DFT results

According to PET-MAD-S 1.6+D3(BJ) (machine-learned potential), Na3AsSe4 in P-421c has a shear modulus (Hill average) of 9.92 GPa, a Young's modulus (Hill average) of 25.90 GPa, an elastic constant C11 of 44.17 GPa, an elastic constant C12 of 14.71 GPa, an elastic constant C13 of 14.20 GPa and an elastic constant C33 of 29.51 GPa.
According to MACE-MPA-0 (machine-learned potential), Hg6ZnSeTe6 in R3m has a shear modulus (Hill average) of 14.59 GPa, a Young's modulus (Hill average) of 38.71 GPa, an elastic constant C11 of 60.38 GPa, an elastic constant C12 of 27.22 GPa, an elastic constant C13 of 22.85 GPa and an elastic constant C33 of 68.52 GPa.
According to PET-OMat-S (machine-learned potential), MnFe3 in R-3m has a shear modulus (Hill average) of 74.43 GPa, a Young's modulus (Hill average) of 116.4 GPa, an elastic constant C11 of 181.0 GPa, an elastic constant C12 of -24.69 GPa, an elastic constant C13 of -73.12 GPa and an elastic constant C33 of 223.0 GPa.
According to Stillinger-Weber (force field), ZnCd3TeSe3 in R3m has a shear modulus (Hill average) of 28.77 GPa, a Young's modulus (Hill average) of 73.54 GPa, a highest zone-centre vibration of the computed cell of 290.7 cm⁻¹ and an energy of mixing from ZnCd3Te4 and ZnCd3Se4 in the P-43m structure of 13.14 meV/atom.
At the Stillinger-Weber (force field) level, ordered Zn0.25Hg0.75Te in P-43m shows a shear modulus (Hill average) of 15.82 GPa, a Young's modulus (Hill average) of 42.48 GPa, an energy of mixing from HgTe and ZnTe in the F-43m structure of 5.439 meV/atom, a Poisson's ratio (Hill average) of 0.342, a longitudinal speed of sound in a polycrystal of 2.953 km/s and a transverse speed of sound in a polycrystal of 1.446 km/s.
At the MACE-MPA-0 (machine-learned potential) level, Al3As2Sb in Imm2 shows a shear modulus (Hill average) of 30.44 GPa, a Young's modulus (Hill average) of 79.46 GPa, a Poisson's ratio (Hill average) of 0.305, a Vickers hardness (empirical estimate) of 4.596 GPa, a longitudinal speed of sound in a polycrystal of 5.297 km/s and a transverse speed of sound in a polycrystal of 2.804 km/s.
According to MACE-MPA-0+D3(BJ) (machine-learned potential), Ga5AlSbAs5 in P2 has a shear modulus (Hill average) of 32.59 GPa, a Young's modulus (Hill average) of 84.51 GPa, a highest zone-centre vibration of the computed cell of 347.0 cm⁻¹, an energy of mixing from Ga5AlSb6 and Ga5AlAs6 in the C222 structure of 9.914 meV/atom, a Poisson's ratio (Hill average) of 0.296 and a Vickers hardness (empirical estimate) of 4.922 GPa.
According to MACE-MPA-0 (machine-learned potential), Sr3CaZn2N4 in Amm2 has a shear modulus (Hill average) of 33.57 GPa, a Young's modulus (Hill average) of 86.32 GPa, a highest zone-centre vibration of the computed cell of 661.0 cm⁻¹, an energy of mixing from Ca2ZnN2 and Sr2ZnN2 in the I4/mmm structure of 21.17 meV/atom, a Poisson's ratio (Hill average) of 0.286 and a longitudinal speed of sound in a polycrystal of 5.072 km/s.